Crystal & Space group & Case & Functional & Result \\
\hline
SrLa$_{2}$Co$_{2}$O$_{6}$ & No. 12 & - & r2SCAN+U & largest atomic moment 2.42 μB; magnetisation 0.00 T; lead of parallel spins over the best other order -94 meV per magnetic atom \\
Pb2Hf2Ge11O30 & C2/m & - & HSE06 & computed band gap 2.67 eV \\
Pd$_{3}$Te$_{2}$ & No. 155 & (10$\bar{1}$1)-oriented surface & r²SCAN & adsorption energy of whole CH4 in r2SCAN -0.08 eV \\
NaSr3SiS3 & Pban & neutral S vacancy, S-rich & r²SCAN & formation energy 5.04 eV \\
Sr2MnTiO6 & P4/mbm & - & HSE06 & computed band gap 1.82 eV \\
Sr$_{3}$Al(BO$_{3}$)$_{3}$ & No. 148 & - & an optimally tuned hybrid (PBE-based, with a spin-orbit correction) & computed excess of the least direct gap over the band gap, by the optimally tuned hybrid 0.13 eV \\
Al$_{3}$H$_{4}$F$_{5}$ & No. 15 & (112)-oriented surface & r²SCAN & surface energy 0.75 J/m2 \\
Ba$_{4}$CaLaFe$_{6}$O$_{16}$ & No. 123 & - & r2SCAN+U & density 5.98 g/cm³; energy above competing phases 6 meV/atom \\